When InGeTe2 [R-3m] is calculated with HSE06 hybrid DFT (remark: without LO-TO splitting), the highest phonon wavenumber at q = 0 (without LO–TO splitting) is 150 1/cm.

We ran SCAN+rVV10 on Rb2AuI (rubidium gold iodide) [Fm-3m] (in the unit cell of Cs2AuI) and found that its calculated smallest valence-to-conduction band gap at the same k-point is 3.286 eV.

We ran HSE06+D3 on HfCl4 [I-42m] (on the lattice of TiCl4) (remark: without LO-TO splitting) and found that its highest phonon wavenumber at q = 0 (without LO–TO splitting) is 390 1/cm.

When GeSi10C [P3m1] (-2% biaxial strain parallel to (0001)) is calculated with MACE-MPA-0 (machine-learned potential), the volume per atom is 18.5 Å^3/atom.